the gas-phase dissociative electron attachment e⁻ + Co(CO)2(NO)(thf) → Co(CO)2(thf) + NO⁻, thf: tetrahydrofuran by r²SCAN-D4//ωB97X-D3(BJ) (remark: not checked against measurements) -> thermochemical threshold at 0 K 2.12 eV
the gas-phase dissociative ionization e⁻ + MnCp(CO)(N2) → MnCp(CO)⁺ + N2 + 2 e⁻ by PBE0-D3(BJ)//ωB97X-D3(BJ) (remark: not checked against measurements; a ground state's spin is unsure) -> thermochemical threshold at 0 K 6.43 eV